Simulation summary

At the r²SCAN+D3(BJ) level, C20H14N4 (P-1) (at 6 GPa) shows a mean electron effective mass of 1.35 m_e.